{"formula": "bixbyite In₂O₃", "sg": "Ia3̄", "case": "nearest-neighbor Zn_In–Ge_In pair, charge +1, spin 1/2, on the In site with 6 O at a mean 2.18 Å and the In site with 6 O at a mean 2.19 Å, about C1 symmetry, nucleus: In with 6 O at 2.11 to 2.43 Å, 2.43 Å from the atom with the most spin", "xc": "PBEsol on HSE06 geometries", "remark": "a lower, rearranged state exists; the isotropic part lacks core polarization", "A_iso(¹¹⁵In) [MHz]": -107, "anisotropic ¹¹⁵In hyperfine interaction constant b (A∥ = a + 2b) [MHz]": 1.31}